First-principles data

Formula; System; Method; Remark; Result
Si dangling bond with three Si back-bonds in the presence of added NH₂, near the Al₂O₃/Si(001) interface; d = 0.9 Å into Si, interface 1: upper Si(001)/Al₂O₃; HISS; "one site in one model; the site was built around H, so may be tight; a lower structure may be missing; the passivant also bonds to other atoms; its depth differs with its charge; not checked against measurements"; "binding energy (positive if bound) relative to a free NH2 radical (charge 0 before and after) 3.80 eV; binding energy (positive if bound) relative to a free NH2 radical (Fermi level at the VBM of Si) 3.62 eV; binding energy (positive if bound) relative to a free NH2 radical (Fermi level at mid-gap of Si) 3.80 eV; binding energy (positive if bound) relative to a free NH2 radical (Fermi level at the CBM of Si) 3.26 eV"
Si dangling bond (backed by three C) with added NH2 near the interface of Al2O3 on 4H-SiC(0001); interface 1 (Al₂O₃ on the silicon face, (0001), of 4H-SiC), 0.9 Å into the 4H-SiC; DFT-r2SCAN; "one site in one model; the site was built around H, so may be tight; a lower structure may be missing; the passivant also bonds to other atoms; its depth differs with its charge; not checked against measurements"; "binding energy (positive if bound) relative to a free NH2 radical (charge 0 before and after) 3.77 eV; binding energy (positive if bound) relative to a free NH2 radical (Fermi level at the VBM of 4H-SiC) 2.63 eV; binding energy (positive if bound) relative to a free NH2 radical (Fermi level at mid-gap of 4H-SiC) 3.77 eV; binding energy (positive if bound) relative to a free NH2 radical (Fermi level at the CBM of 4H-SiC) 3.29 eV"
a Si dangling bond (backed by two Si and one Ge) with added NH2 near the interface of HfO2/SiO2 on Si0.75Ge0.25(001) strained to Si; 0.5 Å into the Si0.75Ge0.25 from interface 1, the upper (001) face of Si0.75Ge0.25 against SiO2; DFT-HSE06; "one site in one model; the site was built around H, so may be tight; a lower structure may be missing; its depth differs with its charge; not checked against measurements"; "binding energy (positive if bound) relative to a free NH2 radical (charge 0 before and after) 3.88 eV; binding energy (positive if bound) relative to a free NH2 radical (Fermi level at the VBM of Si0.75Ge0.25) 3.88 eV; binding energy (positive if bound) relative to a free NH2 radical (Fermi level at mid-gap of Si0.75Ge0.25) 3.88 eV; binding energy (positive if bound) relative to a free NH2 radical (Fermi level at the CBM of Si0.75Ge0.25) 3.54 eV"